We ran PBEsol ΔSCF on r2SCAN geometries on the Te_Si–C_Si pair in diamond cubic Si (charge 0, atom: Si with 3 Si at 2.32 to 2.35 Å and 1 Te at 2.58 Å, 2.6 Å from the defect) (remark: such values missed their lab check; one k-point can split like atoms by about 0.3 eV; the frozen core may make Si's shifts 10 to 20% too large) and found that its Si 2p binding energy shift with respect to the pristine bulk is 0.42 eV.
When the reaction Ni(CH2CHCH2)(Cp)* + H* → Ni(CH2CHCH2)* + CpH* on Ni/Si-terminated NiSi(111) is calculated with rev-vdW-DF2 (remark: this method missed its lab check; the path may rise further; the barrier may be far too high, as the path may not begin at the reactant's lowest pose; only an estimate, as no saddle converged), the E_act vs. separately adsorbed reactants is 1.65 eV.